AgBiSTe (space group R3m) (fixed NaBiSTe cell) was studied in HSE06, where its computed E_gap equals 1.07 eV.
Within r2SCAN, B5N3P2 (space group Cm) is found to have an E_f of -0.57 eV atom⁻¹.
NbMoN (space group P4/nmm) (-2% biaxial strain in the (001) plane) was studied in MACE-MPA-0 (machine-learned potential), where its strain energy equals 16.64 meV atom⁻¹ and its mean in-plane normal stress in the tension-positive convention equals -11.23 GPa.
Ni2B (space group P63/mmc) was studied in PET-OMat-S (machine-learned potential), where its shear modulus (VRH average) equals 52.18 GPa, its polycrystalline Young's modulus (Hill) equals 143.8 GPa, its stiffness matrix element C11 equals 230.3 GPa, its stiffness matrix element C12 equals 152.9 GPa, its stiffness matrix element C13 equals 179.8 GPa and its stiffness matrix element C33 equals 319.1 GPa.
PtAu (space group P63/mmc) was studied in LDA, where its mean density of states in a window of roughly ±0.2 eV centred on EF equals 0.581 states/eV per atom, its average band velocity magnitude at EF equals 6.326 10⁵ m/s and its relative energy E_rel vs. the CuPt-type polymorph equals 18.02 meV atom⁻¹.
Within PET-OMAD-S (machine-learned potential), Ta2WN3 (space group Cm) is found to have an atomic volume of 10.5 A^3/atom.
Within r²SCAN+D4, P4Te3 (space group R-3m) (at 1.5 GPa) is found to have a mean density of states in a window of roughly ±0.2 eV centred on EF of 0.165 states/eV per atom.
PbCd2S3 (space group Imm2) was studied in AM05 (remark: doubtful), where its CBM effective mass equals 0.68 m₀.
Cd6SeTe5 (space group P3m1) was studied in PBEsol, where its E_f equals -0.40 eV atom⁻¹.
Within HSE06, MgY2Cd (space group P4mm) (remark: doubtful: it includes the strain energy of another functional's geometry) is found to have an E_f of -0.16 eV atom⁻¹.
NaHSe (space group P21/m) was studied in PBEsol (remark: without LO-TO splitting), where its ω_max(Γ) equals 2209 cm-1.
Within r2SCAN, ZrMo2O8 (space group C2/c) (-1.5% uniaxial strain along [001]) (remark: without LO-TO splitting) is found to have an ω_max(Γ) of 1024 cm-1.